Formula	Case	Functional	Remark	Result
Si-Si oxidation step for Si in HF/H2O2/H2O solution (cluster model: Si(SiH3)2(OH)-SiH3)	3 further explicit waters, etchant at 1 mol/L, its parts already together, one-step oxidation	r2SCAN-D4/SMD//B3LYP-D4	this method missed its lab check; the change with temperature is unreliable	log10 of the Eyring rate per bond in s⁻¹ (80 °C, 1 mol/L of preassociated etchant) 2.2
aqueous-phase Ge–H scission of GeH3-H by HF	3 further explicit waters, etchant at 1 mol/L, direct path with no adduct	LC-ωPBE-D3(BJ)/SMD//B3LYP-D4	this method missed its lab check; the change with temperature is unreliable; ωB97M-V's barriers for Ge and SiGe are far above those from measured etch rates	log10 of the Eyring rate per bond in s⁻¹ (80 °C, 1 mol/L of etchant) -9.7
aqueous-phase Si–N bond cleavage by H2O in the silicon nitride model cluster Si(NHSiH3)2(OH)-NHSiH3	3 further explicit waters, in pure water, direct path with no adduct	PBE0-D3(BJ)/SMD//B3LYP-D4	this method missed its lab check; the change with temperature is unreliable; ωB97M-V's Si-N barriers are far below those from measured etch rates	log10 of the Eyring rate per bond in s⁻¹ (80 °C, in pure water) -3.4; log10 of the Eyring rate per bond in s⁻¹ (160 °C, in pure water) -2.0
the aqueous cleavage of the Si-O bond of Si(CH3)3-OH (a cluster model of a low-k organosilicate) by HF	3 further explicit waters, etchant at 1 mol/L, direct path with no adduct	LC-ωPBE-D3(BJ)/SMD//B3LYP-D4	this method missed its lab check; the change with temperature is unreliable	log10 of the Eyring rate per bond in s⁻¹ (80 °C, 1 mol/L of etchant) -2.4
the aqueous cleavage of the Si-N bond of Si(NH2)2-NH in the ring Si(NH2)2NH(SiH2NH)2 (a cluster model of silicon nitride) by water (helped by H3PO4)	3 further explicit waters, etchant at 1 mol/L, associative path	ωB97M-V/C-PCM//B3LYP-D4	this method missed its lab check; the change with temperature is unreliable; another path, with a much lower barrier, may be taken instead; ωB97M-V's Si-N barriers are far below those from measured etch rates	log10 of the Eyring rate per bond in s⁻¹ (80 °C, 1 mol/L of etchant) 4.6; log10 of the Eyring rate per bond in s⁻¹ (160 °C, 1 mol/L of etchant) 4.1
SiH(SiH3)2–GeH3 + H2O (aqueous Si–Ge cleavage, SiGe cluster model)	3 further explicit waters, in pure water, direct path with no adduct	ωB97M-V/C-PCM//B3LYP-D4	this method missed its lab check; the change with temperature is unreliable; ωB97M-V's barriers for Ge and SiGe are far above those from measured etch rates	log10 of the Eyring rate per bond in s⁻¹ (80 °C, in pure water) -9.5; log10 of the Eyring rate per bond in s⁻¹ (160 °C, in pure water) -6.8
Si–N bond cleavage by aqueous OH⁻ in the silicon nitride cluster model Si(NH2)2F-NHSiH3	1 further explicit water, etchant at 1 mol/L, associative path	DLPNO-CCSD(T)/CBS//B3LYP-D4 plus ωB97M-V/SMD solvation	this method missed its lab check; the change with temperature is unreliable; with so few waters the separated reactants lie too high, so the etchant seems too reactive; ωB97M-V's Si-N barriers are far below those from measured etch rates	log10 of the Eyring rate per bond in s⁻¹ (80 °C, 1 mol/L of etchant) 5.3
aqueous etch step in which H3PO4 breaks the Si-O bond of the Hf-silicate cluster Si(OH)3-OHf(OH)3	3 further explicit waters, etchant at 1 mol/L, associative path	LC-ωPBE-D3(BJ)/SMD//B3LYP-D4	this method missed its lab check; the change with temperature is unreliable; the metal has fewer neighbors than in many solids, so may react far more easily than its film; the metal may hold too few waters; forms with a further bridge, which can be much lower, were left out	log10 of the Eyring rate per bond in s⁻¹ (80 °C, 1 mol/L of etchant) 3.6; log10 of the Eyring rate per bond in s⁻¹ (160 °C, 1 mol/L of etchant) 5.5
HF-induced splitting of Ga(OH)2(H2O)-PH2 (GaP model cluster) at its Ga–P bond under aqueous conditions	2 further explicit waters, etchant at 1 mol/L, a path on which the metal first binds the new group	r2SCAN-D4/SMD//B3LYP-D4	this method missed its lab check; the change with temperature is unreliable; the metal has fewer neighbors than in many solids, so may react far more easily than its film; the metal may hold too few waters; ωB97M-V's barriers on metals are below measured ones	log10 of the Eyring rate per bond in s⁻¹ (80 °C, 1 mol/L of etchant) 4.8
breaking of the W-O bond in a cluster model of WO3, WO2(OH)-OWO2OH, on reaction with OH⁻ in the aqueous phase	no further explicit waters, etchant at 1 mol/L, hydrolysis	LC-ωPBE-D3(BJ)/SMD//B3LYP-D4	this method missed its lab check; the change with temperature is unreliable; the metal has fewer neighbors than in many solids, so may react far more easily than its film; the metal may hold too few waters; with so few waters the separated reactants lie too high, so the etchant seems too reactive; ωB97M-V's barriers on metals are below measured ones; forms with a further bridge, which can be much lower, were left out	log10 of the Eyring rate per bond in s⁻¹ (80 °C, 1 mol/L of etchant) 10.0
Zr–N bond-breaking step in wet etching of surface-oxidized zirconium nitride by aqueous HF with H3O⁺ (Zr(OH)3-NH2 cluster)	3 further explicit waters, etchant at 1 mol/L, its parts already together, a path on which the metal first binds the new group	LC-ωPBE-D3(BJ)/SMD//B3LYP-D4	this method missed its lab check; the change with temperature is unreliable; the metal has fewer neighbors than in many solids, so may react far more easily than its film; the metal may hold too few waters; ωB97M-V's barriers on metals are below measured ones	log10 of the Eyring rate per bond in s⁻¹ (80 °C, 1 mol/L of preassociated etchant) 5.4
breaking of the silicon-silicon bond in SiH2(OH)-Si(SiH3)3 (a molecular model of silicon) by the OH⁻ ion in water	3 further explicit waters, etchant at 1 mol/L, associative path	ωB97M-V/C-PCM//B3LYP-D4	this method missed its lab check; the change with temperature is unreliable	log10 of the Eyring rate per bond in s⁻¹ (80 °C, 1 mol/L of etchant) 4.5
aqueous oxidation of the Si-C bond of Si(OH)3-CH2SiH3 (a cluster model of SiC or SiCO) by peracetic acid	3 further explicit waters, etchant at 1 mol/L, multistep oxidation	LC-ωPBE-D3(BJ)/SMD//B3LYP-D4	this method missed its lab check; the change with temperature is unreliable	log10 of the Eyring rate per bond in s⁻¹ (80 °C, 1 mol/L of etchant) -15.6
the aqueous oxidation of the Si-H bond of Si(GeH3)3-H (a cluster model of SiGe) by HO2⁻	3 further explicit waters, etchant at 1 mol/L, multistep oxidation	r2SCAN-D4/SMD//B3LYP-D4	this method missed its lab check; the change with temperature is unreliable	log10 of the Eyring rate per bond in s⁻¹ (80 °C, 1 mol/L of etchant) 4.6
the aqueous oxidation of the Si-Ge bond of Si(OH)3-GeH3 (a cluster model of SiGe) by HO2⁻	3 further explicit waters, etchant at 1 mol/L, multistep oxidation	LC-ωPBE-D3(BJ)/SMD//B3LYP-D4	this method missed its lab check; the change with temperature is unreliable; ωB97M-V's barriers for Ge and SiGe are far above those from measured etch rates	log10 of the Eyring rate per bond in s⁻¹ (80 °C, 1 mol/L of etchant) 3.2
the aqueous oxidation of the Si-H bond of SiH(SiH3)2-H (a cluster model of silicon) by H2O2 with HF	3 further explicit waters, etchant at 1 mol/L, its parts already together, one-step oxidation	DLPNO-CCSD(T)/CBS//B3LYP-D4 plus ωB97M-V/SMD solvation	this method missed its lab check; the change with temperature is unreliable; B3LYP-D4 and ωB97M-V disagree, so the saddle may be misplaced	log10 of the Eyring rate per bond in s⁻¹ (80 °C, 1 mol/L of preassociated etchant) -10.2